Calculated properties

DFT-PBEsol predicts that rhombohedral Cd4MnSe5 (No. 160) has a largest spin moment on one atom of 4.288 μB.
PBEsol+U gives a 2D slab of CrGaS2Cl2 (at the lattice parameters of CrGaS2Br2) a largest spin moment on one atom of 3.229 μB.
DFT-r2SCAN predicts that Fe3B2O6 (Pnnm) has a largest spin moment on one atom of 3.650 μB.
DFT-r2SCAN predicts that tetragonal BaAgV2F11 (No. 87) has a largest spin moment on one atom of 1.060 μB.
DFT-r2SCAN gives LiCrOF3 (P21) a largest spin moment on one atom of 2.260 μB.
DFT-r2SCAN predicts that orthorhombic LiBiCr4O8 (No. 44) has a largest spin moment on one atom of 2.816 μB.
PBE+U predicts that rhombohedral Cs4Mg3MnF12 (No. 166) has a largest spin moment on one atom of 4.690 μB.
DFT-PBEsol predicts that CuZn2As2O8 (P-1) (+0.75% biaxial strain in the (010) plane) has a largest spin moment on one atom of 0.595 μB, an energy relative to the unstrained cell of 0.467 meV/atom and a mean in-plane stress, positive in tension of 0.969 GPa.
DFT-PBE predicts that Ni2Ga2Sn (P-4c2) has a largest spin moment on one atom of 0.000 μB.
DFT-PBE predicts that tetragonal Cs3CoBr5 (No. 140) (under biaxial strain of -2% in the (001) plane) has a largest spin moment on one atom of 2.373 μB, an energy relative to the unstrained cell of 1.220 meV/atom and a mean in-plane stress, positive in tension of -0.268 GPa.
DFT (LDA) gives cubic Cd2MnSiO6 (No. 225) (remark: not the ground state) a largest spin moment on one atom of 2.462 μB.
r²SCAN+rVV10 predicts that MgMnC2O6 (R-3) has a largest spin moment on one atom of 4.257 μB.